Simulation summary

With HSE06 ΔSCF on r2SCAN+rVV10 geometries, we obtain for a surface Hf atom (bonded to 6 O, and to Cl of the adsorbate; 1.5 Å below the adsorbate-free surface's top heavy atom; one of 2 alike) beside reacted SiCl2 (split into ClSi (on Hf and O) and Cl (on Hf)) on surface-hydroxylated m-HfO<sub>2</sub>(-111) (2.3 OH_t and 2.3 OH_br per nm²) (θ = 0.76 nm⁻²) (remark: its lab check passed, but had no case like this; its calibration, in a metal, may not carry over; other products may be lower; less sure for a transition metal in a compound) a Hf 4f7/2 core ionization energy (relative to the vacuum level of the surface with no adsorbate, calibrated using one experimental peak) of 21.40 eV.

Calculations on a Hf atom (in C6H15HfO3; bonded to 3 O, and to 2 O of the surface) of the adsorbed product of the step O-Hf(OiPr)3* + H2O → O-Hf(OH)(OiPr)2* + iPrOH (earlier: Hf(OiPr)4 monomer binds at O-H and loses OiPr as iPrOH) on α-cristobalite SiO2(101) with 4.9 single silanols per nm² (coverage 0.61 per nm²) with PBEsol ΔSCF on r2SCAN+rVV10 geometries (remark: its lab check passed, but had no case like this; its calibration, in a metal, may not carry over; the product may have lower forms; less sure for a transition metal in a compound) yield a Hf 4f7/2 core ionization energy (relative to the vacuum level of the surface with no adsorbate, calibrated using one experimental peak) of 21.89 eV.